DFT results

O on Ge's site in diamond-cubic Ge (space group Fd-3m) (at the measured lattice, charge -1, C2v symmetry) was studied in DFT (r2SCAN), where its average O–Ge bond length (2 bonds of the defect O, 64-site supercell, single k-point) equals 1.827 Å and its net integrated spin magnetization equals 1 Bohr magnetons.